## rutile cell of 16 TiO2 formula units in which 1 Ga and 1 Sb occupy Ti sites, lowest arrangement found, stress-free, space group Fmm2, the ideal rutile cell's axes a ≤ b
PBEsol on r²SCAN+rVV10 geometries results
remark: not checked against measurements
mean Born effective charge of Ti along a: 6.06 e
mean Born effective charge of Ti along b: 6.06 e
mean Born effective charge of Ti along c: 7.49 e
mean Born effective charge of Sb along a: 5.86 e
mean Born effective charge of Sb along b: 5.86 e
mean Born effective charge of Sb along c: 5.47 e